Simulation summary

Al$_{2}$YLaO$_{6}$ in R32 by HSE06 (remark: doubtful: it includes the strain energy of another functional's geometry) → energy of mixing from LaAlO3 and YAlO3 in the R-3c structure 17.16 meV/atom